Sr₂Si (100) on rhombohedral LaAlO₃ (0001); r2SCAN+rVV10; separation work 1.10 J m⁻²; shortest nearest-neighbour distance across the interface 2.48 Å; dipole-induced potential shift at the interface 0.31 eV
HfRu/BAs (110) Schottky junction; r2SCAN with HSE06 band edges (remark: this method failed its lab check); n-type SBH 1.48 eV; p-type SBH 0.29 eV
In2Se3-oct/HfS₃ bilayer; r2SCAN+rVV10; interlayer binding energy 14.42 meV/Å^2; separation between the two sheets 3.426 Å; interface dipole (ID) 0.089 eV
crystalline W3Ir on amorphous HfO2 with 7 O/nm² between them; DFT (r2SCAN) (remark: a learned potential made the glass; this method failed its lab check); WF_eff 4.795 eV
film of Cu₂ZnGeS₄ (001) on GeAsSe (001); r2SCAN+rVV10 with HSE06 band edges; VBO (Cu₂ZnGeS₄ − GeAsSe) 1.25 eV; CBO (Cu₂ZnGeS₄ − GeAsSe) 0.64 eV
SrPd₅ (101̄0) on ZnAl₂Se₄ (100); r2SCAN+rVV10 with HSE06 band edges (remark: this method failed a lab check: a barrier's change between two metals on one substrate); n-type SBH 1.76 eV; p-type SBH 1.47 eV
ML WSe₂ with an a-B₂O₃ overlayer; dielectric-dependent PBE0 (remark: a learned potential made the glass; this method failed its lab check); calculated band-gap energy of the gate insulator 10.383 eV
film of AgGaSe₂ (110) on AlInP₂ (100) [zincblende (110)], coincidence cell 2; hybrid DFT (HSE06) (remark: this method missed its lab check); VBO (AgGaSe₂ − AlInP₂) 0.03 eV; CBO (AgGaSe₂ − AlInP₂) -0.76 eV
Ni₂Si (100) on NaInS₂ (101̄1); r2SCAN+rVV10 with HSE06 band edges (remark: this method failed a lab check: a barrier's change between two metals on one substrate); n-type SBH 0.84 eV; p-type SBH 1.96 eV
Pm-3m PrHg(111) on P-6m2 InSe(0001); r2SCAN+rVV10 (remark: this method failed a lab check: work of separation); separation work 1.95 J m⁻²
Nb₃Ga₂/Si (110) Schottky junction; DFT (r2SCAN); specific interfacial energy 0.61 J m⁻²
V₃Ge (100) on Mo₃Ga (100); r2SCAN+rVV10; separation work 6.05 J m⁻²; shortest nearest-neighbour distance across the interface 2.36 Å; contact potential V_c 0.21 eV